Computed values

Crystal & Symmetry & Case & Method & Remark & Transition-state energy for splitting H2S in r2SCAN [eV] \\
\hline
BaPd4P2 & P42/mnm & (101) surface & DFT-r2SCAN & on (101), S next to Ba, H to Pd & -0.723 \\
Au3 Pd4 Zn1 (114) surface & I4/mmm & - & DFT-r2SCAN & on (114), next to Pd, at a higher saddle than the lowest, with the bond at 1.79 Å & -0.445 \\